First-principles data

When titanium disilicide [Immm, No. 71] is calculated with RPBE, the electronic density of states at the Fermi level N(E<sub>F</sub>) is 0.463 states/eV per atom and the average electron speed at the Fermi level is 6.117 10⁵ m/s.
We ran revPBE on ZrNb<sub>2</sub> [Fmmm, No. 69] and found that its electronic density of states at the Fermi level N(E<sub>F</sub>) is 1.591 states/eV per atom and its average electron speed at the Fermi level is 4.015 10⁵ m/s.
When a sheet of MnFeP2Te6 [R3] (1 layer) is calculated with r2SCAN+rVV10 (remark: doubtful), the electronic density of states at the Fermi level N(E<sub>F</sub>) is 0.395 states/eV per atom, the spin polarisation near the Fermi level is -51.06 % and the highest spin moment of any atom is 3.691 μB.
When ordered Sn<sub>0.25</sub>Si<sub>0.25</sub>Ge<sub>0.5</sub> [P3m1, No. 156] is calculated with GGA-PBE, the electronic density of states at the Fermi level N(E<sub>F</sub>) is 0.039 states/eV per atom.